Computed values

Task: estimate the transition-state theory on rev-vdW-DF2//r2SCAN+rVV10 result for the etch step (*O)2Si(OH)2 + HF(g) + HF(g) → (*O)2SiF(OH) + HF(g) + H2O(g) (HF replacing OH, with a second HF as the proton's relay) on a-SiO2 with 4.1 OH/nm² (Si site with initial Si–O bond lengths of 1.60, 1.63, 1.64 and 1.64 Å, cell area 1.45 nm²) (remark: r2SCAN+rVV10 missed its lab check on barriers; a higher saddle may lie on the way; one patch of a glass that a learned potential made; one site of one small amorphous model; the products lie above the transition state; the surface is metastable, as it has a lower form).
Answer: log10 of the rate coefficient in s⁻¹ for crossing the activation barrier from the adsorbed state, 25 °C -0.5, log10 of the rate coefficient in s⁻¹ for crossing the activation barrier from the adsorbed state, 250 °C 4.8 and log10 of the rate coefficient in s⁻¹ for crossing the activation barrier from the adsorbed state, 600 °C 7.6

Q: What does transition-state theory on rev-vdW-DF2//r2SCAN+rVV10 give for the reaction N-H* + N-InMe2* → (N)2InMe* + CH4 (later ligand exchange; following N-H* + InMe3 → N-InMe2* + CH4; the grafted In is bonded to one N and two NH2 of the surface) on β-phase Si3N4(0001) at coverages of 6.0 NH2 nm⁻² and 6.0 NH nm⁻² (slab area 1.50 nm² per cell) (remark: r2SCAN+rVV10 missed its lab check on barriers)?
A: The log10 of the first-order rate constant for barrier crossing in 1/s at 100 °C is -1.9, the log10 of the first-order rate constant for barrier crossing in 1/s at 200 °C is 1.2, the log10 of the first-order rate constant for barrier crossing in 1/s at 300 °C is 3.2 and the log10 of the first-order rate constant for barrier crossing in 1/s at 400 °C is 4.7.